{"formula": "decomposition of chemisorbed or physisorbed SiH2CH3 to surface-bound SiHCH3 and H on Si/Ti-terminated Ti5Si3(0001)", "xc": "optB88-vdW//rev-vdW-DF2", "remark": "not checked against measurements; the program warned about an electronic state", "reaction energy for separately adsorbed reactants and products [eV]": -0.52}
{"formula": "a-InGaO (In:Ga = 2:1)", "case": "O atom (bonded to 4 In; to 4 In and 1 Ga without the defect; 3.59 Å from the defect) at interstitial H (charge +1; as a hydroxyl; nearest metals In at 2.5 Å, In at 2.5 Å, In at 2.6 Å, In at 2.9 Å and Ga at 3.0 Å)", "xc": "HSE06 on r2SCAN geometries", "remark": "such values missed their lab check; a learned potential made the glass; the sign means little, as η is near 1", "C_Q(¹⁷O) [MHz]": 1.77}
{"formula": "a-InZnO (In:Zn = 2:1)", "case": "O atom (bonded to 3 In and 1 Zn; 3.61 Å from the defect) at interstitial H (charge -1; as H on metal; nearest metals In at 1.9 Å, In at 1.9 Å, In at 2.5 Å, In at 3.1 Å and In at 3.4 Å)", "xc": "DFT (r2SCAN)", "remark": "such values missed their lab check; a learned potential made the glass; the structure isn't a minimum in HSE06; usually not the lowest form at this charge; includes a lasting rearrangement of the glass", "C_Q(¹⁷O) [MHz]": -2.78, "quadrupole asymmetry parameter η": 0.22}
{"formula": "single Ag atom adsorbed on clean RuO2(110)", "xc": "rev-vdW-DF2", "nearest O neighbor distance in the transition-state geometry of the most favorable hop [Å]": 2.23, "elevation above the unadsorbed surface's outermost atom at the activated state of the easiest hop [Å]": 1.38, "Bader charge at the transition state of the lowest-barrier hop [e]": 0.54, "absolute value of the Hirshfeld-projected spin moment on the adatom, easiest-hop TS [μ_B]": 0.01}
{"formula": "a-InGaO (In:Ga = 1:5)", "case": "Ga atom (bonded to 4 O; 1.79 Å from the defect) at an O vacancy (charge +2; the missing O was bonded to 3 Ga; nearest metals Ga at 1.8 Å, Ga at 2.3 Å, Ga at 2.4 Å, Ga at 2.5 Å and In at 3.5 Å)", "xc": "DFT (r2SCAN)", "remark": "such values missed their lab check; a learned potential made the glass", "quadrupole interaction constant C_Q of the ⁷¹Ga nucleus [MHz]": 8.1, "quadrupole asymmetry parameter η": 0.87}
{"formula": "antiferrodistortive strontium titanate", "case": "W(Ti) center, charge +1, spin 1/2, about C1 symmetry, nucleus: Ti with 6 O at 1.89 to 2.00 Å, 3.92 Å from the atom with the most spin", "xc": "r2SCAN on HSE06 geometries", "remark": "hardly checked against measurements for such a metal; some of the distortion may be the host's own; the orbital term is left out, and may be large; in a test radical the isotropic part was over 25% off the all-electron value", "dipolar hyperfine constant T for ⁴⁷Ti (A∥ = a_iso + 2T) [MHz]": 1.50}
{"formula": "reaction intermediate of Ga(C2H5)2(CH3) + Al(CH3)3 → Ga(C2H5)(CH3)2 + Al(C2H5)(CH3)2 (ligand exchange, gas phase)", "case": "singlet, with both the reactant and the product bonds", "xc": "ωB97X-D3(BJ)", "molar entropy at 298 K and 1 bar referenced to the isolated reactants [J/(mol K)]": -210.0, "length of the extra gallium-aluminum bond connecting the two reaction partners [Å]": 2.55, "Ga–Al Mayer BO (additional inter-reactant bond)": 0.22, "total Hirshfeld charge of the reactant 1 fragment [e]": 0.05}
{"formula": "V_O near the a-SiO2/β-Ga2O3(-201) interface", "case": "2.9 Å into the β-Ga2O3 from interface 1, total charge 0, reaction: the O vacancy + H2 → 2 H on its cations", "xc": "RPBE", "remark": "one path at one site in one model; not checked against measurements", "ΔEIS vs. neutral site + H2(g) [eV]": 0.54, "ΔETS vs. neutral site + H2(g) [eV]": 1.00, "relative energy of the final state (zero: separated neutral site and H2 gas molecule) [eV]": -0.05}